First-principles data

Ba₃MgSb₂O₉ [P6₃/mmc] by revPBE+D3 -> electronic permittivity 3.98